rock-salt tin monosulfide
functional: PBEsol
remark: without LO-TO splitting
top optical phonon: 39 cm⁻¹

orthorhombic SiCN2H5BrCl2 in Pmm2, #25, at 2 GPa
functional: rev-vdW-DF2
hole mass (harmonic mean over directions): 0.178 m_e

monoclinic Pt2S2SeTe in C2/m, #12, +0.5% axial strain in the [010] direction
functional: r2SCAN+D3(BJ)
longest distance from Te to its first shell of neighbours: 2.680 Å
mean transverse strain: -0.474 %

TaVCN in P31m, -1.5% uniaxial strain along [11-20]
functional: RPBE
density of states within about 0.4 eV of the Fermi level: 0.615 states/eV per atom

monoclinic HgSiO3 in C2/m, #12
functional: PBEsol
mean distance from the Si site to its 6 nearest neighbours: 1.812 Å

Ge2SbScSe5, sheet, -1% biaxial strain in its plane
functional: PBEsol
remark: doubtful
mean electron mass: 0.28 electron masses

orthorhombic AlB3N4 in Pmm2, #25, at 4 GPa
functional: PBE+D3(BJ)
lattice constant a: 2.625 Å
lattice constant b: 6.098 Å
lattice constant c: 4.689 Å
density: 2.554 g/cm³
mean distance to the nearest neighbour: 1.493 Å
shortest distance from B to its first shell of neighbours: 1.361 Å

trigonal Al3NP2 in P3m1, #156
functional: PBE
elastic constant C44: 44.02 GPa
Poisson's ratio (Hill average): 0.290
Vickers hardness (empirical estimate): 7.187 GPa
longitudinal speed of sound in a polycrystal: 7.996 km/s
transverse speed of sound in a polycrystal: 4.348 km/s
elastic Debye temperature: 559.0 K